Simulation summary

Calculations on N on C's site in 4H-SiC (P63mc) (4H polytype, hexagonal (h) C site, charge +1, no free-carrier scattering, 1e20 defects/cm³, averaged over directions) with r2SCAN + T-matrix and Boltzmann transport (remark: this method missed its lab check on dopants that give free carriers; the defect's scattering is probably a little low) yield a lattice thermal conductivity at 300 K (free paths limited by boundaries to 20 nm) of 31.3 W/(m K), a lattice thermal conductivity at 300 K (free paths limited by boundaries to 100 nm) of 89.8 W/(m K) and a lattice thermal conductivity at 300 K (free paths limited by boundaries to 1000 nm) of 223 W/(m K).